DFT results

Ca$_{3}$Ga$_{3}$TaSi$_{2}$O$_{14}$ (CTGS) (P321) was studied in r2SCANh (remark: without LO-TO splitting), where its ω$_{max}$(Γ) equals 1010 cm^-1.
Within r2SCANh, Sr6ScGa(BO3)6 (R-3) (remark: without LO-TO splitting) is found to have an ω$_{max}$(Γ) of 1341 cm^-1.
FeP3O9 (Cc) was studied in r2SCAN+U (remark: without LO-TO splitting), where its ω$_{max}$(Γ) equals 1328 cm^-1.
Within r2SCAN meta-GGA, CaSc2O4 (Pnma) (remark: without LO-TO splitting) is found to have an ω$_{max}$(Γ) of 692 cm^-1.